First-principles data

## CrVO4-type InPO4, Si_In, 1 in 6
HSE06 hybrid DFT results
remark: doubtful: it includes the strain energy of another functional's geometry
substitution energy: 1.37 eV

## YSc4InN6 (No. 6), Zr_Sc (site 2 of 4), 1 in 16
OFR2 results
substitution energy: 0.08 eV